Simulation summary

AlTiSb (space group P4/nmm, #129) was studied in DFT-r2SCAN, where its electrical resistivity at 300 K equals 37.9 μΩ·cm.
Ga2Sc3YN6 (space group P2/m, #10) was studied in rVV10, where its CBM effective mass equals 0.26 mₑ.
Within DFT-HSE06, BeK2GeCl6 (space group R3, #146) (remark: without LO-TO splitting) is found to have an ω_max(Γ) of 729 cm⁻¹.
Ta2TiGe2Si4 (space group C222, #21) was studied in r2SCAN+SOC, where its V/N equals 14.8 Å^3/atom.
ordered W0.25Mo0.75S0.25Se1.75 (space group P3m1, #156) (at 1.5 GPa) was studied in SCAN, where its calculated lowest direct band-gap energy E_dir equals 0.953 eV.
RbSrCaO6I (space group R3) was studied in PBEsol0, where its V/N equals 15.7 Å^3/atom.
zinc-blende MnN (space group F-43m, #216) was studied in DFT-HSE06, where its V/N equals 9.4 Å^3/atom.
Hf3Sn (space group Pm-3n) (on the lattice of Nb3Sn) was studied in DFT-HSE06, where its lowest optical phonon frequency at Γ (imaginary shown as negative) equals 98.29 cm⁻¹.